{"formula": "InGa3AsP3", "sg": "R3m, No. 160", "xc": "PET-OMAD-S (machine-learned potential)", "remark": "without LO-TO splitting", "highest phonon wavenumber at q = 0 (without LO–TO splitting) [cm-1]": 360}
{"formula": "PdSe2F", "sg": "C2221, No. 20", "xc": "SevenNet-0 (machine-learned potential)", "remark": "without LO-TO splitting", "highest phonon wavenumber at q = 0 (without LO–TO splitting) [cm-1]": 241}
{"formula": "Ti-Mo-Al compound Ti2MoAl5", "sg": "I4/mmm, No. 139", "xc": "PBEsol", "remark": "without LO-TO splitting", "highest phonon wavenumber at q = 0 (without LO–TO splitting) [cm-1]": 346}
{"formula": "Sm-Co-Sn compound Sm3CoSn", "sg": "Pm-3m, No. 221", "case": "keeping the La3CoSn lattice", "xc": "PET-OMat-S (machine-learned potential)", "remark": "without LO-TO splitting", "highest phonon wavenumber at q = 0 (without LO–TO splitting) [cm-1]": 142}
{"formula": "HfTeSe", "sg": "C2/m", "case": "+1.5% biaxial strain in the (100) plane, other dimensions held", "xc": "rVV10", "remark": "without LO-TO splitting", "highest phonon wavenumber at q = 0 (without LO–TO splitting) [cm-1]": 187}
{"formula": "PbHgSSe", "sg": "P3m1, No. 156", "xc": "PBEsol", "remark": "without LO-TO splitting", "highest phonon wavenumber at q = 0 (without LO–TO splitting) [cm-1]": 282}
{"formula": "lutetium rhodium fluoride LuRhF6", "sg": "R-3, No. 148", "xc": "PET-MAD-S 1.6+D3(BJ) (machine-learned potential)", "remark": "without LO-TO splitting", "highest phonon wavenumber at q = 0 (without LO–TO splitting) [cm-1]": 587}
{"formula": "indium gallium aluminum nitride InGaAl4N6", "sg": "P3m1, No. 156", "xc": "r2SCAN", "remark": "without LO-TO splitting", "highest phonon wavenumber at q = 0 (without LO–TO splitting) [cm-1]": 846}
{"formula": "Rb3NbSeTe3", "sg": "R3m, No. 160", "xc": "PBEsol", "remark": "without LO-TO splitting", "highest phonon wavenumber at q = 0 (without LO–TO splitting) [cm-1]": 315}
{"formula": "ZrSnS2Se2", "sg": "Pm, No. 6", "xc": "rVV10", "remark": "without LO-TO splitting", "highest phonon wavenumber at q = 0 (without LO–TO splitting) [cm-1]": 310}
{"formula": "sodium magnesium orthophosphate", "sg": "I-4, No. 82", "case": "at 20 GPa", "xc": "PET-OMat-S (machine-learned potential)", "remark": "without LO-TO splitting", "highest phonon wavenumber at q = 0 (without LO–TO splitting) [cm-1]": 1085}
{"formula": "LaPdCuZn", "sg": "R3m", "case": "-3.6% biaxial strain in the (11-20) plane", "xc": "r2SCAN", "remark": "without LO-TO splitting", "highest phonon wavenumber at q = 0 (without LO–TO splitting) [cm-1]": 221}
{"formula": "Mg-Sc-Pd compound Mg2ScPd2", "sg": "C2/m, No. 12", "case": "+1.6% uniaxial deformation along [001], cell otherwise fixed", "xc": "PET-OMAD-S (machine-learned potential)", "remark": "without LO-TO splitting", "highest phonon wavenumber at q = 0 (without LO–TO splitting) [cm-1]": 280}
{"formula": "Ag2CdGeSeSTe2", "sg": "Cm, No. 8", "xc": "r2SCAN", "remark": "without LO-TO splitting", "highest phonon wavenumber at q = 0 (without LO–TO splitting) [cm-1]": 323}
{"formula": "Ag2InGaF6", "sg": "C2/m", "case": "on the lattice of Ag2AuGaF6", "xc": "PBEsol", "remark": "without LO-TO splitting", "highest phonon wavenumber at q = 0 (without LO–TO splitting) [cm-1]": 516}
{"formula": "calcium lead tin telluride CaPb2SnTe4", "sg": "P2/m, No. 10", "case": "[001] axis strained uniaxially by +1.2%", "xc": "PBEsol", "remark": "without LO-TO splitting", "highest phonon wavenumber at q = 0 (without LO–TO splitting) [cm-1]": 170}